Calculated properties

At the rVV10 level, the (110) surface of NbCr (Pm-3m) (8.7 Å film) shows a density of states within about 0.2 eV of the Fermi level of 1.208 states/eV per atom.

At the SOGGA level, the Ag8Zn2Ga (001) surface (C2/m) (12.2 Å thick) shows a density of states within about 0.2 eV of the Fermi level of 0.361 states/eV per atom.

According to HSE, the Ti8AlSb2 (100) surface (C2/m) (13.3 Å thick) has a density of states within about 0.2 eV of the Fermi level of 0.786 states/eV per atom.

According to SG4, the (010) surface of PdNiSn (P21/m) (9.4 Å film) has a density of states within about 0.2 eV of the Fermi level of 0.581 states/eV per atom.

At the r2SCAN-L level, Au2AgSn4 (R-3m) shows a density of states within about 0.2 eV of the Fermi level of 0.413 states/eV per atom.

According to optB88-vdW, the RuPt2 (001) surface (I4/mmm) (11.7 Å thick) has a density of states within about 0.2 eV of the Fermi level of 1.336 states/eV per atom.

According to optPBE-vdW, the CaCu8As4 (101) surface (I4/m) (3.6 Å thick) has a density of states within about 0.2 eV of the Fermi level of 0.563 states/eV per atom.

According to vdW-DF2, the BaAg4As2 (001) surface (P4_2/mnm) (10.7 Å thick) has a density of states within about 0.2 eV of the Fermi level of 0.217 states/eV per atom.